formula & space group & system & functional & remark & result & expt. \\
\hline
rhombohedral Sn$_{3}$PtS$_{7}$Se & R3m & +0.5% strain applied along the [0001] axis & GGA-PBEsol & doubtful & low-frequency dielectric constant 13.7 & - \\
Li2GaAlO4 & Pc & +3% biaxial strain in the (001) plane & MACE-MPA-0+D3(BJ) (machine-learned potential) & - & average volume per atom 11.0 Å³ per atom & - \\
C & Fd-3m & +1.5% biaxial strain in the (001) plane & GW (G0W0 from PBE) & - & theoretical min. direct gap 6.946 eV & unstrained C (diamond, Fd-3m): smallest direct gap = 7.3 eV \\
hexagonal Ag$_{3}$In & P$\bar{6}$m2 & - & GGA-PBEsol & - & energy relative to the Cm phase 34.35 meV atom⁻¹ & - \\
orthorhombic Sn$_{8}$S$_{2}$Se$_{3}$Te$_{3}$ & Pmm2 & biaxial ε$_{∥}$ = +2%, (010) plane & rev-vdW-DF2 & doubtful: the gap is so narrow that the bands may be crossed or inverted & theoretical min. direct gap 0.264 eV & - \\
MoReS2Se2 & - & sheet, +1.5% biaxial strain in its plane & GGA-PBEsol & - & ⟨d$_{NN}$⟩ 2.423 Å; thickness between the outermost atoms 3.378 Å; smallest first-neighbour distance of selenium 2.500 Å; first-shell Se bond distance (max.) 2.574 Å & - \\
VNbS$_{4}$ & - & sheet, biaxially strained in plane by +4% & GGA-PBEsol & doubtful & work function Φ 5.99 eV & - \\
orthorhombic Ti$_{2}$SnSiO$_{8}$ & Pmmm & 4 GPa & vdW-DF-C09 & - & m$_{h}$* (harmonic average over directions) 1.818 m0 & - \\